{"formula": "TiSn3S6Te2", "sg": "P3m1", "xc": "rVV10", "C33 [GPa]": 36.58, "C44 [GPa]": 8.91, "Poisson's ratio (Voigt–Reuss–Hill average)": 0.295}
{"formula": "orthorhombic Ta2PtPd", "sg": "Cmmm", "xc": "r²SCAN+rVV10", "mean density of states in a window of roughly ±0.2 eV centred on EF [states/eV per atom]": 0.607, "mean carrier speed at the Fermi energy [10⁵ m/s]": 5.674}